Simulation summary

| compound | space group | functional | result |
|---|---|---|---|
| Al1 Mg11 Sr1 | C2/m | r²SCAN | quadrupole coupling size (Al) 2.75 MHz; highest NQR line (Al) 0.815 MHz |
| C5H5Cl2CuNO | P21/c | r²SCAN+rVV10 | quadrupole coupling size (Cu) 67.9 MHz; highest NQR line (Cu) 38.1 MHz; field gradient Vzz (O) 24.8 ×10²¹ V/m²; field gradient's asymmetry (O) 0.65; quadrupole coupling size (O) 15.3 MHz; highest NQR line (O) 4.30 MHz |